DFT results

Crystal & Symmetry & System & Theory & Result \\
\hline
Ge3SSeTe & P3m1 & - & DFT-PBEsol & lattice constant a 3.952 Å; lattice constant c 9.997 Å \\
R8 Ge & R-3 & As substituting for Ge (site 1 of 2), 1 in 32 & DFT-PBE & lattice constant a 10.05 Å; lattice constant c 5.974 Å; mean distance from the doped site to its 4 nearest neighbours 2.575 Å; change in volume per atom 0.708 % \\